LDA run on tetragonal Fe2SiO4 [#121] (remark: not the ground state) finished: electronic density of states near the Fermi level (within about 0.2 eV) = 0.731 states/eV per atom, spin polarisation of the electronic states near the Fermi level = -81.05 %, maximum site-projected spin moment = 3.475 Bohr magnetons [expt.: Fe2SiO4 (fayalite, Pnma): ordered moment 4 μB (for Fe, 10 K, M2 site, neutron diffraction)]
revPBE run on tetragonal Sr2AgO4 [#139] (remark: doubtful) finished: electronic density of states near the Fermi level (within about 0.2 eV) = 0.138 states/eV per atom
WC run on cubic RuRhNiAl [#216] finished: electronic density of states near the Fermi level (within about 0.2 eV) = 1.333 states/eV per atom, ⟨vF⟩ = 2.181 10⁵ m/s, spin polarisation of the electronic states near the Fermi level = -1.58 %, maximum site-projected spin moment = 0.273 Bohr magnetons
PBE run on CeYCo4Si4 [C2/m], -1% biaxial strain in the (001) plane (remark: doubtful) finished: electronic density of states near the Fermi level (within about 0.2 eV) = 0.889 states/eV per atom
LAK run on trigonal Nb3W2Mo [#156], +1.6% [11-20] uniaxial strain finished: electronic density of states near the Fermi level (within about 0.2 eV) = 0.706 states/eV per atom
LDA run on Sn2GeTe6, sheet finished: electronic density of states near the Fermi level (within about 0.2 eV) = 0.640 states/eV per atom, average in-plane Young's modulus Y2D = 23.96 N/m
PBEsol run on monoclinic PtRuGeSi [#6] (remark: doubtful) finished: electronic density of states near the Fermi level (within about 0.2 eV) = 0.132 states/eV per atom
optB88-vdW run on cubic Ni3HgC [#221] finished: electronic density of states near the Fermi level (within about 0.2 eV) = 0.813 states/eV per atom
PBE run on B2 VRu [Pm-3m], +2% biaxial strain in the (001) plane, other dimensions held finished: electronic density of states near the Fermi level (within about 0.2 eV) = 1.766 states/eV per atom, ⟨vF⟩ = 2.745 10⁵ m/s, strain energy per atom = 18.19 meV per atom, mean in-plane normal stress in the tension-positive convention = 9.726 GPa
WC run on GaSn3 [Fm-3m], on the lattice of GaPb3 (remark: doubtful) finished: electronic density of states near the Fermi level (within about 0.2 eV) = 0.717 states/eV per atom, ⟨vF⟩ = 8.587 10⁵ m/s
r2SCAN run on TiVP2 [Imm2], +1.6% biaxial strain in the (010) plane finished: electronic density of states near the Fermi level (within about 0.2 eV) = 0.529 states/eV per atom, ⟨vF⟩ = 2.145 10⁵ m/s, spin polarisation of the electronic states near the Fermi level = -32.91 %, maximum site-projected spin moment = 0.639 Bohr magnetons, strain energy per atom = 5.527 meV per atom, mean in-plane normal stress in the tension-positive convention = 3.887 GPa
LAK run on trigonal ScGe2InTe5 [#156] (remark: doubtful) finished: electronic density of states near the Fermi level (within about 0.2 eV) = 0.098 states/eV per atom
PBE+U run on orthorhombic InCuO [#67] (remark: doubtful) finished: electronic density of states near the Fermi level (within about 0.2 eV) = 0.053 states/eV per atom
PBEsol run on RuSi2 [Fm-3m], on the lattice of CoSi2 finished: electronic density of states near the Fermi level (within about 0.2 eV) = 0.588 states/eV per atom, ⟨vF⟩ = 6.460 10⁵ m/s
rSCAN run on rock-salt LaSe finished: electronic density of states near the Fermi level (within about 0.2 eV) = 0.570 states/eV per atom, ⟨vF⟩ = 7.194 10⁵ m/s
RPBE run on A15 Nb3Ga finished: electronic density of states near the Fermi level (within about 0.2 eV) = 1.534 states/eV per atom
LDA (VWN) run on tetragonal MoOS [#129] finished: electronic density of states near the Fermi level (within about 0.2 eV) = 0.567 states/eV per atom
r2SCAN run on Hf2TiSe3Te3, 2D form, under an in-plane biaxial strain of +0.5% finished: electronic density of states near the Fermi level (within about 0.2 eV) = 0.171 states/eV per atom
PBE run on Mo6NiRh [Pm-3], +2% biaxial strain in the (110) plane finished: electronic density of states near the Fermi level (within about 0.2 eV) = 1.278 states/eV per atom, strain energy per atom = 12.96 meV per atom, mean in-plane normal stress in the tension-positive convention = 6.935 GPa
rev-vdW-DF2 run on BaSrRu2O6 [Imm2], at 10 GPa finished: electronic density of states near the Fermi level (within about 0.2 eV) = 0.559 states/eV per atom, spin polarisation of the electronic states near the Fermi level = 0.90 %, maximum site-projected spin moment = 1.034 Bohr magnetons
PBE run on orthorhombic CoPdNi2 [#25], (010)-plane biaxial strain: +1.2% finished: electronic density of states near the Fermi level (within about 0.2 eV) = 1.415 states/eV per atom, ⟨vF⟩ = 2.096 10⁵ m/s, spin polarisation of the electronic states near the Fermi level = -79.13 %, maximum site-projected spin moment = 1.817 Bohr magnetons
rev-vdW-DF2 run on trigonal SnMoS4 [#156] finished: electronic density of states near the Fermi level (within about 0.2 eV) = 0.239 states/eV per atom
r2SCAN run on MnFeNi [P3m1] finished: electronic density of states near the Fermi level (within about 0.2 eV) = 1.141 states/eV per atom, ⟨vF⟩ = 3.027 10⁵ m/s
rev-vdW-DF2 run on rhombohedral Ga2Se2Te [#160], lattice fixed to that of Sb2Se2Te (remark: doubtful) finished: electronic density of states near the Fermi level (within about 0.2 eV) = 0.437 states/eV per atom